crystal & symmetry & case & theory & remark & result \\
\hline
AgTeF6 & Fm-3m & ε_biax = +0.8% in the (111) plane & PBEsol+D3 & - & DOS near E_F (about ±0.2 eV) 0.169 states/eV per atom \\
IrRh4Al5 & P4/m & - & LAK & - & DOS near E_F (about ±0.2 eV) 0.239 states/eV per atom \\
HfWTi2Si4 & Pm & - & AM05 & - & DOS near E_F (about ±0.2 eV) 0.516 states/eV per atom \\
CaHfTiPt2 & I-4m2 & - & SCAN+rVV10 & - & DOS near E_F (about ±0.2 eV) 0.522 states/eV per atom \\
Fe4Co5 & I4/mmm & - & rVV10 & - & DOS near E_F (about ±0.2 eV) 0.981 states/eV per atom; spin polarization ratio near the Fermi energy -13.43 %; highest spin moment of any atom 2.468 μB \\
Ti2AuC & R3m & - & optPBE-vdW & - & DOS near E_F (about ±0.2 eV) 1.034 states/eV per atom; average Fermi velocity 1.649 10⁵ m/s \\
ZrNb2Si2 & P4/mbm & - & r2SCAN & - & DOS near E_F (about ±0.2 eV) 0.231 states/eV per atom \\
YCuP2 & I-4m2 & - & r2SCAN & - & DOS near E_F (about ±0.2 eV) 0.208 states/eV per atom; average Fermi velocity 4.871 10⁵ m/s \\
TaPt2 & Cmcm & +1.5% shear, axes [001] and [100] & optB86b-vdW & - & DOS near E_F (about ±0.2 eV) 0.407 states/eV per atom \\
Zr3VCN & Imm2 & - & r2SCAN & - & DOS near E_F (about ±0.2 eV) 0.506 states/eV per atom \\
NbRuIrMo & Pmmm & fixed NbRuIrCo cell & SCAN & - & DOS near E_F (about ±0.2 eV) 0.849 states/eV per atom; average Fermi velocity 6.253 10⁵ m/s \\
ScAgCuIn & F-43m & - & SG4 & - & DOS near E_F (about ±0.2 eV) 0.379 states/eV per atom; average Fermi velocity 5.958 10⁵ m/s \\
SrPtSi3 & I4mm & - & r2SCAN & - & DOS near E_F (about ±0.2 eV) 0.292 states/eV per atom; orientationally averaged unscreened plasma frequency 4.790 eV; unscreened plasma energy in the basal plane 5.082 eV; intraband plasma energy for polarisation parallel to the c axis 4.146 eV; orientation-averaged ρλ product 16.67 10⁻¹⁶ Ω m²; ρλ perpendicular to the c-axis 15.43 10⁻¹⁶ Ω m² \\
Ag2Se & P-3m1 & - & vdW-DF-cx & doubtful: it relaxed to a cell whose proportions differ from the given one's by over 8% & DOS near E_F (about ±0.2 eV) 0.307 states/eV per atom; average Fermi velocity 3.272 10⁵ m/s \\
Ga2Al2N3As & P3m1 & +3% (0001) biaxial strain, out-of-plane dimension fixed & rMS-RPBEl & - & DOS near E_F (about ±0.2 eV) 0.105 states/eV per atom; energy relative to the unstrained structure 21.10 meV/atom; average in-plane stress (tensile positive) 7.563 GPa \\
Fe2Rh & Fd-3m & - & v2-sregTM & - & DOS near E_F (about ±0.2 eV) 1.346 states/eV per atom; spin polarization ratio near the Fermi energy 52.19 %; highest spin moment of any atom 1.950 μB \\
SrRhGe3 & I4mm & pressurized to 5 GPa & vdW-DF2 & - & DOS near E_F (about ±0.2 eV) 0.389 states/eV per atom \\
WC-type MoN & - & - & vdW-DF2 & - & DOS near E_F (about ±0.2 eV) 0.652 states/eV per atom; average Fermi velocity 5.409 10⁵ m/s \\
Al4NSb3 & I-42m & +1.5% [110] uniaxial strain & LDA & - & DOS near E_F (about ±0.2 eV) 0.088 states/eV per atom \\
MgHfZrPd & P4mm & - & r2SCAN+SOC & - & DOS near E_F (about ±0.2 eV) 0.518 states/eV per atom; average Fermi velocity 4.776 10⁵ m/s \\
Sc5Co4Ni & P4/mmm & +2.4% uniaxial strain along [100] & PBEsol+SOC & - & DOS near E_F (about ±0.2 eV) 0.519 states/eV per atom; highest spin moment of any atom 0.567 μB; maximum absolute m_orb over all atomic sites 0.031 μB \\
ordered In0.5Ga0.5P0.5Sb0.5 & R3m & - & PBEsol & - & DOS near E_F (about ±0.2 eV) 0.079 states/eV per atom \\
CaIrSi3 & I4mm & - & PBEsol+U & - & DOS near E_F (about ±0.2 eV) 0.378 states/eV per atom \\
NbNi2Ga & Fm-3m & fixed VNi2Ga cell & r2SCAN+rVV10 & - & DOS near E_F (about ±0.2 eV) 0.504 states/eV per atom; average Fermi velocity 3.717 10⁵ m/s; highest spin moment of any atom 0.000 μB \\
TiSnSe2Te2 & C2/m & fixed HfSnSe2Te2 cell & optB88-vdW & - & DOS near E_F (about ±0.2 eV) 0.582 states/eV per atom \\
Zn5Ag & P4/mmm & - & r2SCAN & - & DOS near E_F (about ±0.2 eV) 0.291 states/eV per atom \\
Zr4Si2CN & P-3m1 & - & HSE06 & - & DOS near E_F (about ±0.2 eV) 0.316 states/eV per atom \\
LaCuSb & P-6m2 & - & HSE06 & - & DOS near E_F (about ±0.2 eV) 0.608 states/eV per atom; average Fermi velocity 4.036 10⁵ m/s; Voigt–Reuss–Hill shear modulus 51.51 GPa; Young's modulus (Voigt–Reuss–Hill average) 125.9 GPa; isotropic Poisson ratio (VRH) 0.222; polycrystalline longitudinal sound velocity 4.473 km s⁻¹ \\
Si3C & P3m1 & pressurized to 10 GPa & r2SCAN & - & DOS near E_F (about ±0.2 eV) 0.219 states/eV per atom; average Fermi velocity 5.906 10⁵ m/s; orientationally averaged unscreened plasma frequency 4.030 eV; unscreened plasma energy in the basal plane 4.504 eV; intraband plasma energy for polarisation parallel to the c axis 2.852 eV; orientation-averaged ρλ product 19.69 10⁻¹⁶ Ω m² \\
ZrIr2Zn & Fm-3m & - & HSEsol & - & DOS near E_F (about ±0.2 eV) 0.054 states/eV per atom \\
YTiPt4Al2 & P-6m2 & fixed YScPt4Al2 cell & SCAN & - & DOS near E_F (about ±0.2 eV) 0.614 states/eV per atom \\
4H-Au & - & - & r2SCAN & - & DOS near E_F (about ±0.2 eV) 0.276 states/eV per atom; average Fermi velocity 13.96 10⁵ m/s \\